Computed values

[GGA-PBE] ZnGaAl in P4mm: electronic density of states near the Fermi level (within about 0.2 eV) = 0.349 states/eV per atom, average Fermi velocity = 12.20 10⁵ m/s
[WC] Zr₃Al in Pm3̄n: electronic density of states near the Fermi level (within about 0.2 eV) = 1.137 states/eV per atom
[GGA-PBE] C15 HfV₂, +2% isotropic strain within the (001) plane: electronic density of states near the Fermi level (within about 0.2 eV) = 2.074 states/eV per atom
[LDA] NbPtS₄ in P2/m: electronic density of states near the Fermi level (within about 0.2 eV) = 0.609 states/eV per atom
[GGA-PBE] TiReS₄, freestanding sheet, biaxially strained in plane by +1.5%: electronic density of states near the Fermi level (within about 0.2 eV) = 0.274 states/eV per atom, elastic strain energy = 5.656 meV atom⁻¹, average in-plane stress (tensile positive) = 2.017 N/m
[vdW-DF] HfTiN₂ in P4/mmm, [100], [001] shear strain component = +2.4%: electronic density of states near the Fermi level (within about 0.2 eV) = 0.444 states/eV per atom, average Fermi velocity = 6.836 10⁵ m/s, elastic strain energy = 2.456 meV atom⁻¹, shearing stress (τ) = 3.077 GPa
[GGA-PBEsol] WMoAgAl₅ in P4/mmm: electronic density of states near the Fermi level (within about 0.2 eV) = 0.189 states/eV per atom
[GGA-PBEsol] PtGe in P2₁3: electronic density of states near the Fermi level (within about 0.2 eV) = 0.313 states/eV per atom